First-principles data

compound	symmetry	system	method	remark	result
B-Ta2O5	C2/c	Ca on Ta's site, in the growth that favours it most, with chemical potentials relative to the elements of -7.07 eV for Ca and -8.07 eV for Ta	r²SCAN with HSE06 band edges	not checked against measurements	defect formation energy ΔHD,q (q = -1, EF = EV) 8.01 eV; defect formation energy ΔHD,q (q = -3, EF = EV) 10.51 eV; defect formation energy E^f for a mid-gap Fermi level 3.40 eV
aqueous reaction H2O + H4O4Si2 (SMILES O[Si]1(O)O[SiH2]O1) → Si(OH)3(OSiH2OH)	-	in pure water, 1 M undissociated molecules, continuum solvation only	ωB97M-V/C-PCM//B3LYP-D4	checked against only a few measurements	Gibbs free energy change for the reaction at 25 °C -86.4 kJ/mol